{"formula": "Mg14AlSi", "sg": "Amm2", "xc": "r2SCAN meta-GGA", "width of the hyperbolic frequency range [eV]": 0.00, "interband ε_2 averaged over 800–2500 nm": 90}
{"formula": "Ba4Cr2US9", "sg": "#150", "xc": "r²SCAN+rVV10", "magnitude of the Cr spin magnetic moment with spin-orbit coupling [Bohr magnetons]": 2.64, "magnitude of the U spin magnetic moment with spin-orbit coupling [Bohr magnetons]": 1.72}
{"formula": "CaAuZnGe2", "sg": "I-4m2", "xc": "r2SCAN meta-GGA", "average Bader charge of Ca [e]": 1.43, "average Bader charge of Au [e]": -0.82, "average Bader charge of Zn [e]": 0.30, "average Bader charge of Ge [e]": -0.45}
{"formula": "Hf2VFeAl2", "sg": "#38", "xc": "r2SCAN meta-GGA", "net magnetization [μB/atom]": 0.27}